compound  symmetry  system  functional  remark  result  experimental value
tetragonal CuAl$_{5}$  P4/mmm  -  anisotropic Eliashberg theory in PBEsol  -  critical temperature within the anisotropic Migdal–Eliashberg formalism 0.6 K  -
rhombohedral Li$_{2}$SrZn$_{2}$Si$_{2}$  R$\bar{3}$m  -  r2SCAN meta-GGA  -  calculated bandgap energy 0.00 eV  -
triclinic HgAsF$_{4}$  P$\bar{1}$  -  r2SCAN meta-GGA  -  net magnetic moment μ 0.00 μ_B/atom  -
orthorhombic Sc$_{2}$TaCo$_{3}$  Cmmm  -  r2SCAN, from the optical spectrum  -  free-carrier plasma energy 3.65 eV  -
Hf2ZnN  P63/mmc  -  r2SCAN meta-GGA  -  rigidity modulus 94 GPa; elastic modulus (E) 235 GPa  -
cubic YRh$_{3}$C  Pm$\bar{3}$m  -  r2SCAN meta-GGA  -  cell volume per atom 14.3 A^3/atom  -
InAs  -  -  Boltzmann equation in r2SCAN+rVV10  -  ratio of coherence conductivity κ$_{c}$ to total lattice thermal conductivity κ$_{L}$ at 300 K (BTE with the r2SCAN functional) 0.85 %; κ$_{L}$,max/κ$_{L}$,min at 300 K (r2SCAN, BTE) 1.00; κ$_{lat}$ along the lowest-conductivity axis (T = 300 K, BTE, r²SCAN) 26.81 W/(m·K); r2SCAN Boltzmann-equation mean phonon linewidth relative to frequency at 300 K 0.96 %; average lattice thermal conductivity at 300 K (r2SCAN+rVV10) 26.8 W/(m·K)  thermal conductivity 27.3 W/(m K) (300 K, lattice part)
triclinic Cu$_{4}$Mg$_{2}$V$_{6}$O$_{21}$  P1  -  HSE06, on the structure from r2SCAN+U  -  electronic dielectric constant 3.79  -
monoclinic Mg$_{3}$Ir$_{2}$P$_{2}$  C2/m  -  r2SCAN meta-GGA  -  rigidity modulus 41 GPa; elastic modulus (E) 106 GPa  -
tetragonal Ca$_{2}$HgCdSe$_{4}$  I$\bar{4}$2m  temperature: 300  r2SCAN meta-GGA  -  maximum directional lattice thermal conductivity at 300 K from the Boltzmann transport equation with r2SCAN 1.24 W/(m·K); directionally averaged lattice thermal conductivity κ$_{l}$ at 300 K for a monoisotopic composition (Peierls–Boltzmann equation, r2SCAN) 1.06 W/(m·K); τ$_{4ph}$⁻¹/τ$_{tot}$⁻¹ for heat-carrying modes (r2SCAN-BTE, T = 300 K) 25.0 %; Λ at κ$_{cum}$/κ$_{L}$ = 0.5 (r2SCAN phonon BTE, 300 K) 9.1 nm; phononic thermal conductivity κ$_{ph}$ parallel to the crystallographic a axis at 300 K from the BTE at the r2SCAN level 1.24 W/(m·K); lattice thermal cond. κ$_{latt}$ ∥ b (T = 300 K, r2SCAN, Boltzmann eq.) 1.24 W/(m·K)  -
trigonal SrZrTeO$_{6}$  P312  -  r2SCAN meta-GGA  -  phononic thermal conductivity κ$_{ph}$ parallel to the crystallographic a axis at 300 K from the BTE at the r2SCAN level 6.06 W/(m·K); lattice thermal cond. κ$_{latt}$ ∥ b (T = 300 K, r2SCAN, Boltzmann eq.) 6.06 W/(m·K); κ$_{L}$,c(300 K) from DFT (r2SCAN) + phonon BTE 3.43 W/(m·K); Λ at κ$_{cum}$/κ$_{L}$ = 0.5 (r2SCAN phonon BTE, 300 K) 24.4 nm; directionally averaged lattice thermal conductivity κ$_{l}$ at 300 K for a monoisotopic composition (Peierls–Boltzmann equation, r2SCAN) 5.23 W/(m·K); τ$_{4ph}$⁻¹/τ$_{tot}$⁻¹ for heat-carrying modes (r2SCAN-BTE, T = 300 K) 5.5 %  -
orthorhombic Ca2Si  Pnma  -  r2SCAN meta-GGA  -  cell volume per atom 27.5 A^3/atom  -
orthorhombic Ta$_{2}$O$_{5}$  Pmmn  wavelength: 589  HSE06 with independent particles  -  α at 589 nm based on the HSE06 electronic structure 0 per μm; HSE06 high-frequency dielectric constant in the independent-particle approximation 4.09; V$_{d}$ (HSE06 bands) 26.8  Ta2O5 (phase not stated): electronic permittivity 4.84 (refractive index squared)
orthorhombic CaAu$_{3}$In$_{3}$  Pmmn  -  phonons alone in r2SCAN, at 300 K  -  electron MFP at 300 K from r²SCAN 8.4 nm  -
epsilon-VO(PO$_{4}$)  Cc  -  r2SCAN meta-GGA  -  calculated bandgap energy 2.01 eV  -
rhombohedral CsPt$_{2}$S$_{3}$  R$\bar{3}$m  -  HSE06 hybrid DFT  -  formation energy per atom -0.85 eV atom⁻¹  -
orthorhombic InI$_{2}$  Pnna  -  r2SCANh  -  calculated min. direct gap 2.67 eV; calculated band gap including spin-orbit coupling 2.60 eV; volumetric mass density 4.55 g/cm³; E$_{compound}$ − E$_{competing}$ phases -21 meV/atom  density 4.71 g/cm³ (298 K)
rhombohedral BiSb  R3m  -  HSE06 hybrid DFT  -  calculated min. direct gap 0.45 eV; calculated band gap including spin-orbit coupling 0.00 eV  -
Sc4C5  Pbam  -  r2SCAN meta-GGA  -  net magnetic moment μ 0.00 μ_B/atom  -
orthorhombic ZnFeCrO$_{4}$  Imma  -  r2SCAN, Reuss's bound at 300 K  -  bulk modulus (Reuss bound) at 300 K calculated with r²SCAN 185.3 GPa  -
tetragonal CaSiO$_{3}$  I4$_{1}$/a  -  r2SCAN meta-GGA  -  Λ at κ$_{cum}$/κ$_{L}$ = 0.5 (r2SCAN phonon BTE, 300 K) 47.2 nm; τ$_{4ph}$⁻¹/τ$_{tot}$⁻¹ for heat-carrying modes (r2SCAN-BTE, T = 300 K) 4.4 %  -
RhHgTl3  Pm-3m  -  r2SCAN+rVV10  -  bulk modulus B 55 GPa  -
monoclinic Hf$_{2}$SnSb$_{3}$  P2$_{1}$/m  -  r2SCAN+rVV10  -  volumetric mass density 9.95 g/cm³; E$_{compound}$ − E$_{competing}$ phases 15 meV/atom; cohesion energy 4.66 eV atom⁻¹; electronic density of states at the Fermi level N(E$_{F}$) 0.30 per eV per atom  -
orthorhombic Pr$_{2}$Ir$_{3}$Si$_{5}$  Ibam  -  r2SCAN meta-GGA  4f moments left out  net magnetic moment μ 0.00 μ_B/atom  -